{"compound": "Al6Cu3Ni", "space_group": "P3m1, #156", "system": "neutral Cu-site vacancy (V_{Cu}) (site 3 of 3), 30-atom host supercell", "method": "r2SCAN", "average displacement of first-nearest-neighbor atoms away from the defect site [Å]": -0.050, "maximum host-atom displacement [Å]": 0.156}
{"compound": "Zn7Pd", "space_group": "Fm-3m, #225", "system": "neutral Pd antisite on the Zn site (Pd_{Zn}) (next to 2 Pd and 10 Zn), 32-atom host supercell", "method": "r2SCAN", "average displacement of first-nearest-neighbor atoms away from the defect site [Å]": -0.002, "maximum host-atom displacement [Å]": 0.125}